Compound  System  Method  Remark  ²⁷Al nuclear quadrupole coupling constant (NQCC) [MHz]  net unpaired spin inside the atomic Voronoi polyhedron [electrons]
AlN  interstitial nitrogen next to scandium replacing aluminum (N_i–Sc_Al), charge +1, spin 1, about Cs symmetry, nucleus: Al with 4 N at 1.86 to 1.94 Å, 4.41 Å from the atom with the most spin  r²SCAN on HSE06 geometries  -  -4.31  0.003
α-Al2O3  tantalum in an interstitial position (Ta_i), charge +2, spin 1/2, about Ci symmetry, nucleus: Al with 6 O at 1.82 to 2.02 Å, 3.71 Å from the atom with the most spin, mean of 4 alike  PBEsol on HSE06 geometries  this charge is never the stable one  -3.14  0.003